{"formula": "NaSrZnSiC6", "sg": "P3m1, trigonal", "xc": "r²SCAN", "V/N [Å³/atom]": 14}
{"formula": "Ca2Ru2O7", "sg": "Fd-3m, cubic", "xc": "r²SCAN", "incompressibility [GPa]": 168}
{"formula": "FeAl10Mo9O30", "sg": "P1, triclinic", "xc": "r²SCAN+U", "crystallographic density D_x [g/cm3]": 4.67, "E_hull (compound itself excluded from the hull) [meV/atom]": 93}
{"formula": "manganese orthovanadate", "sg": "P4332, cubic", "xc": "HSE", "theoretical band gap [eV]": 3.4}
{"formula": "Li3InSe2Cl2", "sg": "P-4m2, tetragonal", "case": "V_{Li}", "xc": "r²SCAN+rVV10, against HSE06's band edges", "acceptor level position above E_v [eV]": 1.01, "deepest defect transition level, from the nearer of the VBM and CBM [eV]": 1.01}
{"formula": "Sc2Fe2RuAl", "sg": "Cmcm, orthorhombic", "xc": "r²SCAN", "modulus of elasticity in shear [GPa]": 57, "E-modulus [GPa]": 148}
{"formula": "CaScHf3N5", "sg": "R3m, rhombohedral", "xc": "r²SCAN", "modulus of elasticity in shear [GPa]": 166, "E-modulus [GPa]": 399}
{"formula": "KAs3O6", "sg": "I-4", "xc": "HSE", "theoretical direct band gap [eV]": 5.46, "theoretical electronic band gap E_g with SOC included [eV]": 5.45, "crystallographic density D_x [g/cm3]": 2.59, "E_hull (compound itself excluded from the hull) [meV/atom]": 46}
{"formula": "V3B4S", "sg": "P-6m2, hexagonal", "xc": "r²SCAN", "formation energy per atom [eV per atom]": -0.8}
{"formula": "Y3O3TeI", "sg": "P4/nmm, tetragonal", "xc": "G₀W₀@r²SCAN (with r²SCAN's spin-orbit coupling added)", "theoretical G0W0+SOC direct band gap [eV]": 3.32, "theoretical E_g,dir − E_g (G0W0+SOC) [eV]": 0.99}
{"formula": "Pd2Th5O12", "sg": "Cmmm, orthorhombic", "xc": "r²SCAN", "formation energy per atom [eV per atom]": -3.4}
{"formula": "Cs6Cu3MnTa2Se4S8", "sg": "Fddd", "case": "(013) surface", "xc": "r²SCAN", "surface energy [J/m2]": 0.2}
{"formula": "AcInO3", "sg": "Imma", "xc": "r²SCAN", "incompressibility [GPa]": 149}
{"formula": "Cs2Ti3Bi4Se", "sg": "R-3m", "case": "no spin", "xc": "r²SCAN+rVV10", "V/N [Å³/atom]": 30}
{"formula": "Mo2ReAsTe3(010) surface", "sg": "P-1, triclinic", "case": "slab: large", "xc": "RPBE", "H adsorption energy (RPBE) [eV]": -0.23, "Cl adsorption energy (RPBE) [eV]": -0.69, "RPBE adsorption energy of H relative to that of Cl [eV]": 0.45}
{"formula": "Sm3InS6", "sg": "Pnnm", "xc": "r²SCAN", "modulus of elasticity in shear [GPa]": 41, "E-modulus [GPa]": 105}
{"formula": "Ca2Cd2P2Se", "sg": "R-3m", "xc": "a fit to the RPA's screening (on r²SCAN's bands)", "screening parameter μ [Å⁻¹]": 1.24}
{"formula": "germanium telluride(0001) surface", "sg": "R-3m, rhombohedral", "xc": "r²SCAN+rVV10", "surface energy [J/m2]": 0.1}
{"formula": "MgZn2Be2Te5", "sg": "P-4m2, tetragonal", "xc": "SCAN", "crystallographic density D_x [g/cm3]": 5.03}
{"formula": "MgZn5BeAl10GeO24", "sg": "Cm, monoclinic", "xc": "r²SCAN", "magnetization M [μ_B/atom]": 0.0}
{"formula": "ZnSn5(PO4)6", "sg": "R3, rhombohedral", "xc": "r²SCAN", "modulus of elasticity in shear [GPa]": 34, "E-modulus [GPa]": 84}
{"formula": "Zr5Se8", "sg": "Cm, monoclinic", "xc": "r²SCAN+rVV10", "exfoliation energy [meV/Å^2]": 22.5, "exfoliation energy per unit area without the van der Waals term [meV/Å^2]": 5.6}
{"formula": "NbSi", "sg": "I41/amd, tetragonal", "xc": "r²SCAN", "V/N [Å³/atom]": 15}
{"formula": "Mg2ZnO3", "sg": "Fddd, orthorhombic", "xc": "r²SCAN+rVV10", "incompressibility [GPa]": 178}
{"formula": "BaLa2Co2ThO8", "sg": "P4/mmm, tetragonal", "xc": "HSE", "V/N [Å³/atom]": 15}
{"formula": "Li3BiO4", "sg": "P2/c", "xc": "r²SCAN+rVV10", "V/N [Å³/atom]": 10}
{"formula": "Cs2Sn(IO3)6", "sg": "R-3, rhombohedral", "xc": "r²SCAN", "V/N [Å³/atom]": 17}
{"formula": "Ru2MnSn", "sg": "Cmcm, orthorhombic", "xc": "r²SCAN", "formation energy per atom [eV per atom]": -0.2}
{"formula": "Ti4Fe3Hg2", "sg": "I4/mmm, tetragonal", "xc": "r²SCAN", "V/N [Å³/atom]": 16}
{"formula": "BiMg2FeO6", "sg": "R3, rhombohedral", "xc": "HSE", "largest atomic magnetic moment [μ_B]": 4.00, "volume magnetization μ_0M [T]": 0.00, "energy of the lowest non-ferromagnetic order relative to the ferromagnetic state [meV per magnetic atom]": -11}
{"formula": "double perovskite strontium aluminum tantalate(110) surface", "sg": "Fm-3m, cubic", "xc": "r²SCAN", "surface energy [J/m2]": 1.7}
{"formula": "NiHf11O24", "sg": "P-1, triclinic", "xc": "r²SCAN", "modulus of elasticity in shear [GPa]": 98, "E-modulus [GPa]": 257}